Simulation summary

Calculations on the (101̄0) face of wurtzite magnesium telluride (#186) (slab thickness = 4.0 Å) with PW91 yield a theoretical E_g (direct) of 2.846 eV. Measurements on bulk MgTe (β, wurtzite, P63mc) find a band gap of 3.49 eV (direct).
Calculations on a slab model of the (100) surface of Al₂O₃ (alumina) (thickness of about 12 Å, with substitution of the outermost Al by Ga) with HSE06@PBE yield a theoretical E_g (direct) of 5.608 eV.
With HSE06@PBE, we obtain for the (100) face of SiGe₅ (#119) (slab thickness 8.0 Å, H-passivated) a theoretical E_g (direct) of 1.833 eV.
With PBE0@PBE, we obtain for the (100) surface of GeSiO4 (Pmn21) (6.9 Å film) a theoretical E_g (direct) of 3.862 eV.